compound & space group & case & method & remark & result \\
\hline
In-Ga-Zn oxide (amorphous, 1:4:1 metal atomic ratio) & - & Ga atom (with a share of the trapped electrons; neighbours O at 1.89, 1.94 and 2.01 Å; nearest metal Ga at 2.56 Å; 1.5 Å from the defect) at an O vacancy holding one H (charge -1; as H on metal; the missing O was bonded to 3 Ga and 1 Zn; nearest metals Ga at 1.5 Å, Ga at 1.8 Å, Zn at 2.2 Å, Ga at 2.4 Å and Zn at 3.4 Å) & r²SCAN & not checked against measurements; a learned potential made the glass; it may ionize in a larger cell; metals trap two of the electrons, and in HSE06 such forms are almost never as stable as charge +1; without the cell's charged background, about 0.2 eV higher per unit of positive charge; with the core hole its sign may differ & initial-state contribution to the Ga 1s binding energy shift from the average over Ga atoms in the defect-free film -0.19 eV; initial-state Ga 1s core-level binding energy shift relative to the same atom in the defect-free structure -0.10 eV \\
Si2N2O & Cmc21 & vanadium (V, which isn't a vacancy) on Si's site, net spin 2 μB at charge -1 and 3 μB at charge -2 & DD-r2SCAN & such barriers missed their lab check, and real ones can be far lower & classical e⁻ capture barrier (CCD curve crossing, q_initial = -1) 0.00 eV; Marcus-theory energy barrier to electron capture, initial charge -1 0.00 eV \\
OH-terminated α-cristobalite SiO2(101) with 4.9 single Si-OH groups per nm² & - & band of the symmetric N-C stretch of CH3 bonded to N (mixed with the rock of CH3 bonded to N; Si-N stretch of N bonded to two C and Si; the higher in wavenumber of 2 such; one mode per cell) at the reacting site after the step O-SiMe3* + SiH(NMe2)3 → O-SiH(NMe2)2* + SiMe3(NMe2) (earlier: SiMe3(NMe2) binds at O-H and loses NMe2 as HNMe2), 1.6 nm² cell & GGA-PBEsol & the product may have lower forms & mean length of the bonds involved in the stretch 1.448 angstrom \\
O/Ir(111) at θ = 1/4 ML, fcc hollow sites, (2×2) & - & gain peak (mostly the symmetric C-H stretch of CH3 bonded to C) in the infrared difference spectrum (after less before, reacting groups only, field normal to the surface, 20 cm-1 line width) of the step Ru(EtCp)2 → C14H17Ru* + H* (Ru(EtCp)2 dissociates at a C-H bond of an ethyl's CH3), 1.0 nm² cell & r2SCAN+rVV10 & not checked against measurements; the product may have lower forms & height-matched single-line IR intensity gained per simulation cell 1.6 km/mol \\
bare (-111)-oriented monoclinic ZrO2 surface & - & ordered monolayer of the sulfonic acid C4H10O3S (R-SO3H → RSO3* + H*, R = butyl, H* on a surface anion), 4.51 molecules per nm², 2 per cell & rev-vdW-DF2 & not checked against measurements & energy of reaction per attached molecule starting from the unfunctionalised substrate and the gas (negative if downhill) -2.48 eV; reaction energy per unit area relative to the uncoated surface and gas-phase molecules (negative = favorable) -11.2 eV/nm² \\
hydroxylated m-HfO2(-111) with terminal and bridging OH coverages of 2.3 and 2.3 nm⁻² & - & F atom (bonded to S; 2.4 Å above the adsorbate-free surface's top heavy atom; one of 2 alike) of intact adsorbed SF4, coverage 0.76 per nm² & r2SCAN ΔSCF on r2SCAN+rVV10 geometries & its lab check passed, but had no case like this; partly dissociated, with a bond stretched by over 18%; at best metastable, as a reacted form is lower & F 1s core-level binding energy (CLBE, from the surface's pre-adsorption vacuum level, aligned to one measured peak) 692.92 eV \\
one Sr atom on free-standing monolayer 1H-MoTe2 with two Te vacancies, one in each face and as close as they can be & - & where it lands & r2SCAN+rVV10 & - & Bader charge of Sr 1.46 e; Sr magnetic moment (Hirshfeld) 0.00 μ_B; net spin magnetization 0.0 μ_B; closest Sr–Mo distance 3.28 angstrom; closest Sr–Te distance 3.43 angstrom \\
clean Rh(111) surface & - & band of the Rh-C stretch of CH3 bonded to Al and Rh (one mode per cell) at the reacting site before the step Cl* + AlMe2* → AlMe2Cl (earlier: AlMe2Cl monomer dissociates at its bond to Cl), 1.0 nm² cell & rev-vdW-DF2 & - & mean length of the bonds involved in the stretch 2.154 angstrom \\
F occupying a subsurface interstitial site under the tetragonal MoSi2(110) surface with mixed Mo/Si termination & - & 1.9 F atoms/nm², most stable site 2.15 to 4.3 Å deep & r2SCAN+rVV10 on rescaled rev-vdW-DF2 geometries & the same calculation in rev-vdW-DF2 missed its lab check on pure metals; metastable, as a structure with a displaced host atom lies over 1 eV lower & absorption energy E_abs of F referenced to HF(g) − 1/2 H2(g) (negative when exothermic) 4.70 eV; E_rel with respect to F_ads 5.80 eV \\
isolated Y adatom on a 1T-SnS2 monolayer & - & - & GGA-PBEsol & the same calculation in r2SCAN+rVV10 missed its lab check on metal adatoms & energy of adsorption from the free atom (negative for stable adsorption) -6.363 eV \\
hexagonal La2O3(0001) + 0.8 HBr/nm² (adsorbed on the bare surface) & - & 1.20 nm² cell & r2SCAN+rVV10 & - & mean QTAIM (Bader) atomic charge of added Br bonded to 1 La -0.77 e; mean Br-La bond length for added bromine bonded to 1 La 3.144 angstrom \\
non-crystalline In-Ga oxide of metal composition In:Ga = 1:5 & - & Ga atom (bonded to 4 O and 1 H; to 5 O without the defect; 1.90 Å from the defect) at an O vacancy holding two H (charge 0; as two H on metals; the missing O was bonded to 3 Ga; nearest metals Ga at 2.0 Å, Ga at 2.1 Å, Ga at 2.5 Å, Ga at 3.4 Å and In at 3.5 Å) & HSE06 on r2SCAN geometries & such values missed their lab check; a learned potential made the glass & NQCC C_Q for Ga-71 -27.1 MHz \\
amorphous Ga-Zn oxide (Ga:Zn = 1:5) & - & Zn atom (bonded to 3 O at 1.89 to 1.92 Å), defect-free, quenched sample 3 & LAK on r2SCAN geometries & such values missed their lab check; a learned potential made the glass & ⁶⁷Zn NMR quadrupolar coupling parameter C_Q 52.9 MHz \\
In dangling bond with two As and two O back-bonds close to the interface between Al2O3 and the In-terminated InAs(001) surface & - & 1.0 Å into the InAs from interface 1, the upper cation-terminated (001) face of InAs against Al2O3, total charge 0, reaction: In• + NH3 → In-NH2 + H & r²SCAN & one path at one site in one model; an end point may not be fully relaxed; may include a change elsewhere in the stack; the released atom ends up bonded, not free; not checked against measurements & reverse reaction barrier 0.97 eV \\
Ru(0001) with 1 ML of H in fcc sites & - & In atom (bonded to 3 Cl, and to Ru of the surface) of intact adsorbed InCl3, coverage 0.99 per nm² & RPBE ΔSCF on r2SCAN+rVV10 geometries & its lab check passed, but had no case like this; its calibration, in a metal, may not carry over & In 3d5/2 binding energy (referenced to the Fermi level, calibrated to one measured line) 444.04 eV \\
ordered Hf0.5Zr0.5O2 & Pc & Mg–C defect pair (Mg_Hf–C_O), polar orthorhombic phase, Hf and Zr in alternate (001) planes, charge +1, spin 1/2, on the O site with 2 Hf and 1 Zr at a mean 2.11 Å, about C1 symmetry, nucleus: O with 1 C at 1.38 Å, 1 Mg at 2.12 Å, 1 Zr at 2.31 Å and 1 Hf at 2.67 Å, 1.38 Å from the atom with the most spin & DD-PBE0 on HSE06 geometries & this charge is never the stable one & ¹⁷O hyperfine coupling (A_xx + A_yy + A_zz)/3 -16.1 MHz; anisotropic ¹⁷O hyperfine coupling constant b (A∥ = a + 2b) -19.7 MHz; ¹⁷O quadrupole coupling constant -7.38 MHz; net spin within the atom's Voronoi cell 0.111 electrons \\